Within r2SCAN on r2SCAN+rVV10 geometries, an N atom (in C8H25N4Ti, which has no bond to the surface; bonded to 2 C and Ti; one of 3 alike) of reacted Ti(NMe2)4 (turned into C8H25N4Ti (with H from the slab, with no bond to the surface)) on ruthenium (0001) bearing a complete H adlayer in the fcc positions (at a coverage of 0.99/nm²) (remark: other products may be lower) is found to have a Bader atomic charge q(N) in the electronic ground state of -1.27 e and a range (max − min) of N 1s shifts over like atoms in the initial-state approximation of 0.21 eV.
Within r2SCAN meta-GGA, the Ti(Si)-V(N) associate in beta-Si₃N₄ (charge state -1, at the N site with 3 Si neighbors at 1.73 Å) (remark: the vacancy's electrons may be shared out unevenly) is found to have a mean QTAIM charge q(N) of 2 atoms 3.3 Å from the centre of the defect of -2.32 e, a Bader atomic charge at a single N site (distance to defect centre: 3.4 Å) of -2.30 e and a mean QTAIM charge q(Si) of 2 atoms 3.5 Å from the centre of the defect of 3.08 e.
An N atom (in C10H26HfN3; bonded to 2 C and Hf; one of 2 alike) of the adsorbed product of the step O-Hf(NEt2)3* → O-Hf(NHEt)(NEt2)2* + CH2=CH2 (earlier: Hf(NEt2)4 binds at O-H and loses NEt2 as HNEt2) on α-cristobalite SiO2(101) with 4.9 single silanols per nm² (coverage 0.61 per nm²) was studied in r2SCAN on r2SCAN+rVV10 geometries (remark: the product may have lower forms), where its Bader atomic charge q(N) in the electronic ground state equals -1.30 e, its final-state partial charge on N from Bader analysis, including the charge of the core hole equals -1.20 e, its Bader electron gain ΔN of the adsorbate in response to core ionization (overestimates the transferred charge) equals 0.12 and its range (max − min) of N 1s shifts over like atoms in the initial-state approximation equals 0.12 eV.
Oᵢ in hexagonal GaN (net charge 0 e) was studied in r2SCAN meta-GGA, where its Bader atomic charge at a single N site (distance to defect centre: 1.5 Å) equals -0.96 e, its Bader atomic charge at a single Ga site (distance to defect centre: 1.8 Å) equals 1.68 e, its Bader atomic charge at a single Ga site (distance to defect centre: 1.9 Å) equals 1.71 e, its Bader atomic charge at a single N site (distance to defect centre: 2.4 Å) equals -1.60 e, its mean QTAIM charge q(Ga) of 2 atoms 2.7 Å from the centre of the defect equals 1.62 e and its mean QTAIM charge q(N) of 2 atoms 2.8 Å from the centre of the defect equals -1.60 e.
Within r2SCAN on r2SCAN+rVV10 geometries, an N atom (bonded to 3 Ti of the surface) of adsorbed atomic N on TiN(111), with a full layer of O in the places of the next N, and H on one O in three (coverage 1.08 per nm²) (remark: an idealized termination; a bond of the surface opens) is found to have a Bader atomic charge q(N) in the electronic ground state of -1.43 e, a final-state partial charge on N from Bader analysis, including the charge of the core hole of -1.25 e and a Bader electron gain ΔN of the adsorbate in response to core ionization (overestimates the transferred charge) of 0.83.
An N atom (bonded to 2 C and Ti, and to Si of the surface; one of 2 alike) of intact adsorbed Ti(NMe2)4 on bare Si(100), with buckled dimers (p(2×2)) (coverage 0.85 per nm²) was studied in r2SCAN on r2SCAN+rVV10 geometries (remark: partly dissociated, with a bond stretched by over 18%), where its Bader atomic charge q(N) in the electronic ground state equals -1.49 e, its final-state partial charge on N from Bader analysis, including the charge of the core hole equals -1.34 e and its Bader electron gain ΔN of the adsorbate in response to core ionization (overestimates the transferred charge) equals 0.24.
A surface N atom (bonded to 2 H and Al, and to B of the adsorbate; donating 2 H bonds to N; 0.1 Å above the adsorbate-free surface's top heavy atom) beside intact adsorbed BF3 on AlN(0001) with three NH₂ and one NH₃ per four outermost Al atoms, one on each (at a coverage of 1.00/nm²) was studied in r2SCAN on r2SCAN+rVV10 geometries (remark: the slab has an unscreened polarization field), where its Bader atomic charge q(N) in the electronic ground state equals -1.74 e and its final-state partial charge on N from Bader analysis, including the charge of the core hole equals -1.50 e.
Within r2SCAN on r2SCAN+rVV10 geometries, an N atom (bonded to 2 H and C, and to Hf of the surface; donating 2 H bonds to F) of intact adsorbed aniline on fluorinated monoclinic HfO₂(-111) with a surface F density of 18.3 × 10¹⁴ cm⁻² (at a coverage of 0.76/nm²) (remark: the surface is metastable, as it has a lower form; a bond of the surface opens) is found to have a Bader atomic charge q(N) in the electronic ground state of -1.34 e, a final-state partial charge on N from Bader analysis, including the charge of the core hole of -1.31 e and a Bader electron gain ΔN of the adsorbate in response to core ionization (overestimates the transferred charge) of 0.18.